Calculated properties

r2SCAN+rVV10 gives a free-standing (110) slab of tetragonal (P42/nmc) Hf0.5Zr0.5O2 with 6 cation layers (indexed on a 3.6 × 3.6 × 5.2 Å cell, Hf and Zr in alternate planes, 2×1 cell, bare, held to its symmetry) (remark: not checked against measurements; keeps its phase only while its symmetry is held) a surface stress along the 10.12 Å cell edge (tensile positive) of 4.17 N/m, a surface stress ⊥ 10.12 Å cell edge (+ tensile, − compressive) of 6.29 N/m and a magnitude of the surface shear stress along the 10.12 Å cell edge of 0.02 N/m.